NaSbO3/PbTi0.75Ge0.25O3 heterojunction on NdGaO3(001) by a dielectric-dependent hybrid + spin-orbit coupling (remark: this method failed a lab check: barrier for electrons) → conduction band offset of PbTi0.75Ge0.25O3 with respect to NaSbO3 0.932 eV
Ca0.5Pb0.5HfO3/NaSbO3 heterojunction on TbScO3(001) by a dielectric-dependent hybrid + spin-orbit coupling (remark: this method failed a lab check: barrier for electrons) → conduction band offset of NaSbO3 with respect to Ca0.5Pb0.5HfO3 -3.03 eV
Si0.3125Ge0.5625Sn0.125/SiGe (Ge content 28.125%) heterojunction on Si0.75Ge0.25(001) by HSE06 + spin-orbit coupling → conduction band offset of Si0.71875Ge0.28125 with respect to Si0.3125Ge0.5625Sn0.125 -0.103 eV, valence band offset of Si0.3125Ge0.5625Sn0.125 with respect to Si0.71875Ge0.28125 0.684 eV, theoretical E_g(Si0.3125Ge0.5625Sn0.125) 0.435 eV, theoretical E_g(Si0.71875Ge0.28125) 1.02 eV
SiGe (Ge content 3.125%)/Si0.65625Ge0.25Sn0.09375 heterojunction on Si0.75Ge0.25(001) by HSE06 + spin-orbit coupling → conduction band offset of Si0.65625Ge0.25Sn0.09375 with respect to Si0.96875Ge0.03125 0.191 eV, valence band offset of Si0.96875Ge0.03125 with respect to Si0.65625Ge0.25Sn0.09375 -0.482 eV, theoretical E_g(Si0.96875Ge0.03125) 0.970 eV, theoretical E_g(Si0.65625Ge0.25Sn0.09375) 0.678 eV
β-Ga2O3/β-(Al0.75In0.25)2O3 heterojunction on β-Al0.75In0.5Ga0.75O3(001) by a dielectric-dependent hybrid + spin-orbit coupling → conduction band offset of β-(Al0.75In0.25)2O3 with respect to β-Ga2O3 0.842 eV, theoretical E_g(β-Ga2O3) 4.80 eV, theoretical E_g(β-(Al0.75In0.25)2O3) 5.99 eV
In0.4375Ga0.5625As0.1875P0.8125/In0.5625Ga0.4375As0.0625P0.9375 heterojunction on GaAs(001) by HSE06 + spin-orbit coupling → conduction band offset of In0.5625Ga0.4375As0.0625P0.9375 with respect to In0.4375Ga0.5625As0.1875P0.8125 -0.0275 eV, valence band offset of In0.4375Ga0.5625As0.1875P0.8125 with respect to In0.5625Ga0.4375As0.0625P0.9375 0.0534 eV, theoretical E_g(In0.4375Ga0.5625As0.1875P0.8125) 1.74 eV, theoretical E_g(In0.5625Ga0.4375As0.0625P0.9375) 1.77 eV
AlN/AlGaN (Al content 62.5%) heterojunction on AlN(0001) by HSE06 + spin-orbit coupling → conduction band offset of Al0.625Ga0.375N with respect to AlN -0.644 eV, theoretical E_g(AlN) 5.64 eV, theoretical E_g(Al0.625Ga0.375N) 4.69 eV
In0.125Ga0.875As0.125Sb0.875/In0.125Al0.4375Ga0.4375Sb heterojunction on GaSb(001) by HSE06 + spin-orbit coupling → conduction band offset of In0.125Al0.4375Ga0.4375Sb with respect to In0.125Ga0.875As0.125Sb0.875 0.564 eV, valence band offset of In0.125Ga0.875As0.125Sb0.875 with respect to In0.125Al0.4375Ga0.4375Sb 0.112 eV, theoretical E_g(In0.125Ga0.875As0.125Sb0.875) 0.404 eV, theoretical E_g(In0.125Al0.4375Ga0.4375Sb) 1.08 eV
GeSn (Sn content 3.125%)/SiGe (Ge content 28.125%) heterojunction on Si0.75Ge0.25(001) by HSE06 + spin-orbit coupling → conduction band offset of Si0.71875Ge0.28125 with respect to Ge0.96875Sn0.03125 -0.301 eV, valence band offset of Ge0.96875Sn0.03125 with respect to Si0.71875Ge0.28125 0.824 eV, theoretical E_g(Ge0.96875Sn0.03125) 0.493 eV, theoretical E_g(Si0.71875Ge0.28125) 1.02 eV
InAlAs (In content 75%)/AlAsSb (Sb content 25%) heterojunction on InP(001) by HSE06 + spin-orbit coupling → conduction band offset of AlAs0.75Sb0.25 with respect to In0.75Al0.25As 0.537 eV, valence band offset of In0.75Al0.25As with respect to AlAs0.75Sb0.25 0.0837 eV, theoretical E_g(In0.75Al0.25As) 0.878 eV, theoretical E_g(AlAs0.75Sb0.25) 1.50 eV
Ge0.875Sn0.125/Si on Si0.5Ge0.5(001) by HSE06 + spin-orbit coupling → conduction band offset of Si with respect to Ge0.875Sn0.125 -0.544 eV, valence band offset of Ge0.875Sn0.125 with respect to Si 1.04 eV, theoretical E_g(Si) 0.793 eV
ZnCdSe (Zn content 12.5%)/ZnTe heterojunction on Zn0.125Cd0.875Se(001) by HSE06 + spin-orbit coupling → conduction band offset of ZnTe with respect to Zn0.125Cd0.875Se 1.36 eV, valence band offset of Zn0.125Cd0.875Se with respect to ZnTe -0.811 eV, theoretical E_g(Zn0.125Cd0.875Se) 1.45 eV, theoretical E_g(ZnTe) 1.99 eV
InGaP (In content 43.75%)/ZnSeTe (Te content 31.25%) heterojunction on GaAs(110) by HSE06 + spin-orbit coupling (remark: this method failed a lab check: barrier for electrons) → conduction band offset of ZnSe0.6875Te0.3125 with respect to In0.4375Ga0.5625P 0.112 eV
InAs/In0.3125Al0.6875As0.5625Sb0.4375 heterojunction on InP(001) by HSE06 + spin-orbit coupling → conduction band offset of In0.3125Al0.6875As0.5625Sb0.4375 with respect to InAs 1.12 eV, valence band offset of InAs with respect to In0.3125Al0.6875As0.5625Sb0.4375 -0.0571 eV, theoretical E_g(InAs) 0.319 eV, theoretical E_g(In0.3125Al0.6875As0.5625Sb0.4375) 1.38 eV
InGaSb (In content 43.75%)/AlSb heterojunction on In0.25Al0.75Sb(001) by HSE06 + spin-orbit coupling → conduction band offset of AlSb with respect to In0.4375Ga0.5625Sb 0.669 eV, valence band offset of In0.4375Ga0.5625Sb with respect to AlSb 0.446 eV, theoretical E_g(In0.4375Ga0.5625Sb) 0.256 eV, theoretical E_g(AlSb) 1.37 eV
AlAs0.625P0.375/ZnSe on Ge(110) by HSE06 + spin-orbit coupling (remark: this method failed a lab check: barrier for electrons) → conduction band offset of ZnSe with respect to AlAs0.625P0.375 -0.0439 eV
GaPSb (Sb content 62.5%)/InP heterojunction on InP(110) by HSE06 + spin-orbit coupling → conduction band offset of InP with respect to GaP0.375Sb0.625 -0.390 eV, valence band offset of GaP0.375Sb0.625 with respect to InP 0.835 eV, theoretical E_g(GaP0.375Sb0.625) 0.940 eV, theoretical E_g(InP) 1.38 eV
InGaAs (In content 81.25%)/In0.4375Al0.4375Ga0.125As heterojunction on InP(001) by HSE06 + spin-orbit coupling → conduction band offset of In0.4375Al0.4375Ga0.125As with respect to In0.8125Ga0.1875As 0.566 eV, valence band offset of In0.8125Ga0.1875As with respect to In0.4375Al0.4375Ga0.125As 0.305 eV, theoretical E_g(In0.8125Ga0.1875As) 0.421 eV, theoretical E_g(In0.4375Al0.4375Ga0.125As) 1.29 eV
Hg0.6875Zn0.3125Te/Hg0.375Cd0.625S0.25Te0.75 on CdTe(110) by HSE06 + spin-orbit coupling → conduction band offset of Hg0.375Cd0.625S0.25Te0.75 with respect to Hg0.6875Zn0.3125Te 0.0175 eV, valence band offset of Hg0.6875Zn0.3125Te with respect to Hg0.375Cd0.625S0.25Te0.75 0.237 eV, theoretical E_g(Hg0.6875Zn0.3125Te) 0.124 eV, theoretical E_g(Hg0.375Cd0.625S0.25Te0.75) 0.378 eV
Ge/SiGe (Ge content 68.75%) heterojunction on Si0.3125Ge0.6875(001) by HSE06 + spin-orbit coupling → conduction band offset of Si0.3125Ge0.6875 with respect to Ge -0.0923 eV, valence band offset of Ge with respect to Si0.3125Ge0.6875 0.324 eV, theoretical E_g(Ge) 0.699 eV, theoretical E_g(Si0.3125Ge0.6875) 0.931 eV
InAs/In0.6875Al0.3125As0.1875Sb0.8125 heterojunction on GaSb(001) by HSE06 + spin-orbit coupling → conduction band offset of In0.6875Al0.3125As0.1875Sb0.8125 with respect to InAs 0.868 eV, valence band offset of InAs with respect to In0.6875Al0.3125As0.1875Sb0.8125 -0.543 eV, theoretical E_g(InAs) 0.263 eV, theoretical E_g(In0.6875Al0.3125As0.1875Sb0.8125) 0.587 eV
In0.375Ga0.625As0.875Sb0.125/AlAsSb (Sb content 87.5%) heterojunction on InP(001) by HSE06 + spin-orbit coupling → conduction band offset of AlAs0.125Sb0.875 with respect to In0.375Ga0.625As0.875Sb0.125 0.836 eV, valence band offset of In0.375Ga0.625As0.875Sb0.125 with respect to AlAs0.125Sb0.875 -0.161 eV, theoretical E_g(In0.375Ga0.625As0.875Sb0.125) 0.502 eV, theoretical E_g(AlAs0.125Sb0.875) 1.18 eV
SiGe (Ge content 9.375%)/Si0.5625Ge0.34375Sn0.09375 heterojunction on Si(001) by HSE06 + spin-orbit coupling → conduction band offset of Si0.5625Ge0.34375Sn0.09375 with respect to Si0.90625Ge0.09375 0.0723 eV, valence band offset of Si0.90625Ge0.09375 with respect to Si0.5625Ge0.34375Sn0.09375 -0.569 eV, theoretical E_g(Si0.90625Ge0.09375) 1.05 eV, theoretical E_g(Si0.5625Ge0.34375Sn0.09375) 0.549 eV
InGaAs (In content 68.75%)/InAlAs (In content 68.75%) heterojunction on In0.75Al0.25As(001) by HSE06 + spin-orbit coupling → conduction band offset of In0.6875Al0.3125As with respect to In0.6875Ga0.3125As 0.380 eV, valence band offset of In0.6875Ga0.3125As with respect to In0.6875Al0.3125As 0.153 eV, theoretical E_g(In0.6875Ga0.3125As) 0.405 eV, theoretical E_g(In0.6875Al0.3125As) 0.938 eV
In0.375Ga0.625As0.0625Sb0.9375/In0.0625Al0.25Ga0.6875Sb heterojunction on In0.125Al0.875Sb(001) by HSE06 + spin-orbit coupling → conduction band offset of In0.0625Al0.25Ga0.6875Sb with respect to In0.375Ga0.625As0.0625Sb0.9375 0.353 eV, valence band offset of In0.375Ga0.625As0.0625Sb0.9375 with respect to In0.0625Al0.25Ga0.6875Sb 0.0938 eV, theoretical E_g(In0.375Ga0.625As0.0625Sb0.9375) 0.246 eV, theoretical E_g(In0.0625Al0.25Ga0.6875Sb) 0.693 eV
GaAsP (P content 6.25%)/In0.0625Al0.9375As0.0625P0.9375 heterojunction on GaAs(001) by HSE06 + spin-orbit coupling → conduction band offset of In0.0625Al0.9375As0.0625P0.9375 with respect to GaAs0.9375P0.0625 -0.276 eV, valence band offset of GaAs0.9375P0.0625 with respect to In0.0625Al0.9375As0.0625P0.9375 0.840 eV, theoretical E_g(GaAs0.9375P0.0625) 1.35 eV, theoretical E_g(In0.0625Al0.9375As0.0625P0.9375) 1.92 eV
GaAs0.5Sb0.5/Al0.1875Ga0.8125As0.4375Sb0.5625 on InP(001) by HSE06 + spin-orbit coupling → conduction band offset of Al0.1875Ga0.8125As0.4375Sb0.5625 with respect to GaAs0.5Sb0.5 0.212 eV, valence band offset of GaAs0.5Sb0.5 with respect to Al0.1875Ga0.8125As0.4375Sb0.5625 0.00942 eV, theoretical E_g(GaAs0.5Sb0.5) 0.741 eV, theoretical E_g(Al0.1875Ga0.8125As0.4375Sb0.5625) 0.962 eV
NaSbO3/PbGeO3 heterojunction on CaTiO3(001) by a dielectric-dependent hybrid + spin-orbit coupling (remark: this method failed a lab check: barrier for electrons) → conduction band offset of PbGeO3 with respect to NaSbO3 -1.22 eV
Ge/SiGe (Ge content 68.75%) heterojunction on Si0.1875Ge0.8125(001) by HSE06 + spin-orbit coupling → conduction band offset of Si0.3125Ge0.6875 with respect to Ge -0.120 eV, valence band offset of Ge with respect to Si0.3125Ge0.6875 0.274 eV, theoretical E_g(Ge) 0.710 eV, theoretical E_g(Si0.3125Ge0.6875) 0.863 eV
β-(In0.125Ga0.875)2O3/β-Al1.25In0.5Ga0.25O3 heterojunction on β-Al0.25Ga1.75O3(−201) by a dielectric-dependent hybrid + spin-orbit coupling → conduction band offset of β-Al1.25In0.5Ga0.25O3 with respect to β-(In0.125Ga0.875)2O3 0.644 eV, theoretical E_g(β-(In0.125Ga0.875)2O3) 4.90 eV, theoretical E_g(β-Al1.25In0.5Ga0.25O3) 5.58 eV
GaAs/ZnSeTe (Te content 62.5%) heterojunction on In0.3125Ga0.6875As(110) by HSE06 + spin-orbit coupling (remark: this method failed a lab check: barrier for electrons) → conduction band offset of ZnSe0.375Te0.625 with respect to GaAs 0.751 eV
Hg0.6875Zn0.3125Se0.0625Te0.9375/HgMgTe (Hg content 56.25%) heterojunction on CdTe(001) by HSE06 + spin-orbit coupling → conduction band offset of Hg0.5625Mg0.4375Te with respect to Hg0.6875Zn0.3125Se0.0625Te0.9375 0.468 eV, valence band offset of Hg0.6875Zn0.3125Se0.0625Te0.9375 with respect to Hg0.5625Mg0.4375Te 0.360 eV, theoretical E_g(Hg0.6875Zn0.3125Se0.0625Te0.9375) 0.140 eV, theoretical E_g(Hg0.5625Mg0.4375Te) 0.968 eV